Computed values

* BeHg3S4 in P-43m: HISS theoretical direct gap Eg,dir 1.910 eV
* MgHgZn3S5 in R3m: DD-r2SCANH+SOC theoretical direct gap Eg,dir 2.472 eV